Calculated properties

L12 Pt₃Zn
functional: optB88-vdW//rev-vdW-DF2
remark: not checked against measurements
formation energy: -0.3 eV/atom